{"formula": "polar orthorhombic (Pca21) HfO2 with Al on 6.25% of the cation sites and compensating vacancies on 1.56% of the O sites, with the dopants filling adjacent cation planes in turn, normal to the polar phase's b axis", "case": "stress-free, Hf30Al2O63 cell, uniform polarization reversal through the tetragonal structure", "xc": "r2SCAN+rVV10", "average displacement of the anions with respect to the cations [Å]": 0.495, "average dynamical charge per anion along the switching path [e]": -1.93}
{"formula": "Pca2₁ ZrO2 with 6.25% Al on cation sites, compensated by vacancies on 1.56% of O sites", "case": "(001) thin film, in-plane biaxial strain -2%, one Zr30Al2O63 quasirandom supercell, homogeneous ferroelectric switching along the Pbcm path in which O²⁻ penetrates the cation planes", "xc": "r2SCAN+rVV10", "average displacement of the anions with respect to the cations [Å]": 0.697, "average dynamical charge per anion along the switching path [e]": -1.97}
{"formula": "polar orthorhombic (Pca21) HfO2 with Ga on 12.5% of the cation sites and Nb on 12.5% of the cation sites", "case": "zero stress, one Hf24Ga4Nb4O64 SQS supercell, coherent switching path through the t-phase", "xc": "r2SCAN+rVV10", "remark": "the tetragonal structure is distorted", "average displacement of the anions with respect to the cations [Å]": 0.417, "average dynamical charge per anion along the switching path [e]": -1.94}
{"formula": "Pca2₁ ZrO2 with 6.25% Dy on cation sites, compensated by vacancies on 1.56% of O sites", "case": "at zero stress, one Zr30Dy2O63 SQS realization, spatially uniform switching, roles of polar and spacer layers exchanged", "xc": "r2SCAN+rVV10", "average displacement of the anions with respect to the cations [Å]": 0.523, "average dynamical charge per anion along the switching path [e]": -1.97}
{"formula": "polar orthorhombic (Pca21) ZrO2 with Y on 6.25% of the cation sites and compensating vacancies on 1.56% of the O sites", "case": "(111) film at +1% biaxial strain, one quasi-random Zr30Y2O63 cell, uniform polarization reversal through the tetragonal structure", "xc": "r2SCAN+rVV10", "average displacement of the anions with respect to the cations [Å]": 0.508, "average dynamical charge per anion along the switching path [e]": -1.97}
{"formula": "tin-doped HfO2 in the polar Pca2_1 phase, Sn on 6.25% of cation sites", "case": "no applied stress, one quasirandom Hf30Sn2O64 supercell, single-domain homogeneous reversal, Pbcm-mediated, O crossing from one side of the cation planes to the other", "xc": "r2SCAN+rVV10", "average displacement of the anions with respect to the cations [Å]": 0.699, "average dynamical charge per anion along the switching path [e]": -2.05}
{"formula": "wurtzite Zn0.67Mg0.33O with Na on 4.17% of the cation sites and compensating vacancies on 2.08% of the O sites", "case": "zero external stress, single Zn30Mg16Na2O47 SQS cell, concerted ferroelectric switching via layered hexagonal geometry", "xc": "r2SCAN+rVV10", "average displacement of the anions with respect to the cations [Å]": 1.161, "average dynamical charge per anion along the switching path [e]": -2.01}
{"formula": "polar orthorhombic (Pca21) Hf0.5Zr0.5O2 with Al on 3.12% of the cation sites and Ta on 3.12% of the cation sites", "case": "at zero stress, one Hf15Zr15AlTaO64 SQS realization, spatially uniform switching, roles of polar and spacer layers exchanged", "xc": "r2SCAN+rVV10", "average displacement of the anions with respect to the cations [Å]": 0.542, "average dynamical charge per anion along the switching path [e]": -1.96}